Computed values

optB88-vdW gives the (100) surface of ScRhPtIn in I-4m2 (6.4 Å film) (remark: doubtful: it includes the strain energy of another functional's geometry) a surface energy per unit area of 1.56 J m⁻².